First-principles data

[r²SCAN] interfacial Re in the Mo(110)/Al2O3(0001) coincidence interface (alpha polymorph of Al2O3, Al-terminated), solute at an Mo site, 1.7 Å from the interface plane, 0.77 nm² of interface per solute atom, matching 11:4 surface unit cells, rotated 7.1°, Al2O3 at 2.4% and -3.9% strain (remark: not checked against measurements; an idealized interface, with no sites tried inside the Al2O3; the cell's two interfaces act on each other across the thin layer): E_seg relative to a substitutional site in bulk Mo (negative if bound) = -0.28 eV
[r²SCAN] Ag at the Σ3 (110) twist grain boundary in bcc Mo, substituting on the most open Mo site, one solute atom per 0.84 nm² (remark: this method missed its lab check): E_seg relative to a substitutional site in bulk Mo (negative if bound) = -0.18 eV
[r²SCAN] Ru segregated to the coincidence interface between Mo(001) and TiN(001), on the most loosely packed Mo site, 0.79 nm²/solute, 8:9 matched surface cells, rotated 45°, TiN strained by -0.7%/-0.7% (remark: not checked against measurements; an idealized interface, with no sites tried inside the TiN): E_seg relative to a substitutional site in bulk Mo (negative if bound) = 0.07 eV
[r²SCAN] Mg segregated to the coincidence interface between Mo(110) and Ru(0001), solute coverage 1 atom per 1.05 nm², 15:16 coincidence cell, 24.7° rotation, Ru strained 3% and 0.9% (remark: not checked against measurements; an idealized interface, with no sites tried inside the Ru): lowest segregation energy, referenced to a substitutional site in bulk Mo (negative values favour segregation) = -0.40 eV
[r²SCAN] S at the coincidence interface of Mo(110) with bcc Ta(110), one solute atom per 0.63 nm², matched at 9:8 surface cells, rotated by 19.5°, Ta strained by 1.1% and 1.1% (remark: not checked against measurements; an idealized interface, with no sites tried inside the Ta; an atom of the conductor has entered the other material): lowest segregation energy, referenced to a substitutional site in bulk Mo (negative values favour segregation) = -2.40 eV
[r²SCAN] Al at the Mo/SiO2 coincidence phase boundary, (110) plane of Mo against the O-terminated (0001) plane of α-quartz SiO2, on the most loosely packed Mo site, 1.19 nm²/solute, 17:6 matched surface cells, rotated 4.7°, SiO2 strained by -0.9%/-4.3% (remark: not checked against measurements; an idealized interface, with no sites tried inside the SiO2; the partner has distorted): E_seg relative to a substitutional site in bulk Mo (negative if bound) = 0.13 eV
[PBEsol] aluminum at the coincidence-lattice interface of molybdenum (110) with the (0001) face of β-phase Si3N4, solute coverage 1 atom per 1.05 nm², 15:2 coincidence cell, 19.5° rotation, Si3N4 strained 3.6% and 1.5% (remark: not checked against measurements; an idealized interface, with no sites tried inside the Si3N4): lowest segregation energy, referenced to a substitutional site in bulk Mo (negative values favour segregation) = -0.26 eV